Simulation summary

Crystal & System & Theory & Remark & Result \\
\hline
amorphous InGaZnO4 & O atom (bonded to 2 Ga and 1 Zn; 3.07 Å from the defect) at an O vacancy holding two H (charge +2; as one H on metal and a hydroxyl; the missing O was bonded to 1 Ga and 3 Zn; nearest metals Zn at 1.8 Å, Zn at 1.9 Å, Zn at 2.7 Å, Ga at 3.1 Å and In at 3.4 Å) & LAK on r²SCAN geometries & such values missed their lab check; a learned potential made the glass; the sign means little, as η is near 1 & ¹⁷O NMR quadrupolar coupling parameter C_Q 4.21 MHz \\
bare Si(100), with buckled dimers (p(2×2)) & C atom (in C6H15O3Si; bonded to H, O and C, and to Si of the surface) of reacted Si(OEt)4 (split into C6H15O3Si (on Si) and C2H5O (on Si)), coverage 0.85 per nm² & HSE06 ΔSCF on r²SCAN+rVV10 geometries & not checked against measurements; other products may be lower & core-level C 1s binding-energy shift (relative to C bonded to 2 H, O and C in gaseous Si(OEt)4) -0.77 eV \\